DFT results

With PBEsol, we obtain for the neutral Ti vacancy in Hf2Zr3TiN6 (#156) (48-atom cell, chemical potentials of the pure elements) a formation energy of 3.51 eV.

Calculations on neutral antisite Nb on the Se sublattice in Nb5Se4 (#87) (Nb-rich case, periodic cell with 27 atoms) with PBEsol yield a formation energy of 1.80 eV.

With LDA, we obtain for neutral antisite Ga on the In sublattice (site 2 of 3) in In3Ga4As7 (#8) (42-atom cell, chemical potentials of the pure elements) (remark: doubtful: it includes the strain energy of another functional's geometry) a formation energy of -0.02 eV.

With PBE, we obtain for the neutral As vacancy in NiAs2O6 (#162) (27-atom cell, chemical potentials of the pure elements) (remark: doubtful) a formation energy of 8.52 eV.

Calculations on neutral antisite Mo on the W sublattice in ordered W0.5Mo0.5N (#194) (32-atom cell, chemical potentials of the pure elements) with PBE yield a formation energy of -0.60 eV.

With LDA, we obtain for neutral antisite In on the Sb sublattice in ordered InP0.5Sb0.5 (#115) (32-atom cell, chemical potentials of the pure elements) (remark: doubtful: it includes the strain energy of another functional's geometry) a formation energy of 1.37 eV.

Calculations on neutral antisite Zn on the Ni sublattice in L10 NiZn (#123) (Ni-rich case, periodic cell with 32 atoms) with PBE yield a formation energy of 1.12 eV.

With PBE, we obtain for the neutral N vacancy (next to 3 Hf and 3 Zr) in HfZr4CN4 (#12) (30-atom cell, chemical potentials of the pure elements) (remark: doubtful: it includes the strain energy of another functional's geometry) a formation energy of 3.34 eV.

With r²SCAN, we obtain for the neutral Hf vacancy (site 1 of 2) in Hf2GeSiO8 (#82) (24-atom cell, chemical potentials of the pure elements) (remark: doubtful: it includes the strain energy of another functional's geometry) a formation energy of 17.83 eV.

Calculations on a neutral As vacancy in SC16 GaAs (Pa-3) (32-atom cell, As-rich) with PBE (remark: doubtful: it includes the strain energy of another functional's geometry) yield a formation energy of 1.64 eV.

Calculations on the neutral Hg vacancy (next to 3 Se and 1 Te) in Cd2Hg2Se3Te (#6) (32-atom cell, chemical potentials of the pure elements) with MACE-MPA-0+D3(BJ) (machine-learned potential) yield a formation energy of 0.91 eV.

Calculations on a neutral Li vacancy in Li (R-3m) (under +2% of biaxial strain in the (111) plane, 36-atom cell, from the pure elements) with PET-OMAD-S (machine-learned potential) yield a formation energy of 0.56 eV. When Li (bcc, Im-3m) is measured, the vacancy formation energy is 0.48 eV.

Calculations on a neutral In self-interstitial in ordered In0.8Ga0.2As (#8) (30-atom cell, chemical potentials of the pure elements) with MACE-MPA-0+D3(BJ) (machine-learned potential) yield a formation energy of 2.43 eV.

Calculations on the neutral O vacancy (10-fold site) in ordered Hf0.75Zr0.25O2 (#121) (24-atom cell, chemical potentials of the pure elements) with PBEsol yield a formation energy of 6.19 eV.

Calculations on a neutral N-on-Si antisite in beta-Si3N4 (P63/m) (28-atom cell, N-rich) with PBE yield a formation energy of 7.38 eV.

Calculations on the neutral Sn vacancy (site 5 of 5) in Sn5Si (#164) (Sn-rich case, periodic cell with 36 atoms) with LDA (remark: doubtful: it includes the strain energy of another functional's geometry) yield a formation energy of 1.66 eV.

Calculations on a neutral Li interstitial in IGZO (#160) (28-atom cell, chemical potentials of the pure elements) with PBEsol yield a formation energy of -0.10 eV.

With SCAN, we obtain for neutral antisite Hg on the Se sublattice in Cd2HgSeTe2 (#156) (24-atom cell, chemical potentials of the pure elements) (remark: doubtful: it includes the strain energy of another functional's geometry) a formation energy of 2.67 eV.

Calculations on a neutral La vacancy in LaPdGa3 (I-4m2) (25-atom cell, from the pure elements) with MACE-MPA-0 (machine-learned potential) yield a formation energy of 3.79 eV.

With PET-OMat-S (machine-learned potential), we obtain for a neutral Li interstitial in Mg4CdS5 (Cm) (30-atom cell, from the pure elements) a formation energy of -0.16 eV.

Calculations on a neutral S vacancy in Ga2S2Te (I41md) (30-atom cell, from the pure elements) with PBE+D3(BJ) (remark: doubtful: it includes the strain energy of another functional's geometry) yield a formation energy of 2.54 eV.

With PBEsol, we obtain for a neutral N vacancy in WN (P63/mmc) (32-atom cell, N-rich) a formation energy of 1.35 eV.

With PBEsol, we obtain for the neutral W vacancy (site 3 of 4) in ordered WSe1.75Te0.25 (#156) (36-atom cell, chemical potentials of the pure elements) (remark: doubtful: it includes the strain energy of another functional's geometry) a formation energy of 4.87 eV.

With r²SCAN+rVV10, we obtain for neutral antisite Sb on the Se sublattice (site 5 of 7) in GeBi3SbSe7 (#156) (36-atom cell, chemical potentials of the pure elements) a formation energy of 1.68 eV.